DFT results

According to DFT (r2SCAN), a (010)-oriented surface of intermetallic BaPd2Al5 (Immm) (11.0 Å slab) has a mean distance to the nearest neighbour of 2.601 Å, a distance between the film's outermost nuclei of 9.722 Å and a shortest distance between two atoms of 2.350 Å.
At the hybrid DFT (HSE06) level, the (10-10) surface of GaAl2As3 (P63mc) (6.9 Å film) shows a mean distance to the nearest neighbour of 2.404 Å, a distance between the film's outermost nuclei of 5.189 Å and a shortest distance between two atoms of 2.360 Å.
According to DFT (r2SCAN), a (001)-oriented surface of MgZrSb (magnesium zirconium antimonide) (P4/nmm) (14.7 Å slab) has a mean distance to the nearest neighbour of 2.999 Å, a distance between the film's outermost nuclei of 11.99 Å and a shortest distance between two atoms of 2.883 Å.
At the DFT (r2SCAN) level, a (11-20)-oriented surface of intermetallic CaPdZnGa (R3m) (8.7 Å slab) shows a mean distance to the nearest neighbour of 2.622 Å, a distance between the film's outermost nuclei of 6.615 Å and a shortest distance between two atoms of 2.468 Å.